DFT results

Q: What does DFT-PBEsol give for Y4ZnPdAu2Al8 [Cm] (+3% uniaxial strain along [001])?
A: The V/N is 19.0 Å^3/atom.

Task: estimate the DFT-r2SCAN result for PbSi6CGe6 [Cm] (-1% biaxial strain in the (001) plane).
Answer: V/N 20.0 Å^3/atom

Task: estimate the r2SCAN+SOC result for Ir4CuAuZn6 [C2/m, monoclinic] (Immm-type ordering).
Answer: V/N 13.7 Å^3/atom

Q: What does DFT-PBEsol give for K3SeF [Pm-3m, cubic] (at the lattice parameters of K3TeF)?
A: The hole effective mass (harmonic mean over directions) is 0.850 m0, the polycrystalline shear modulus in the Voigt-Reuss-Hill approximation is 12.55 GPa, the aggregate Young's modulus Y (VRH) is 29.97 GPa, the elastic constant C11 is 38.66 GPa and the elastic constant C12 is 5.15 GPa.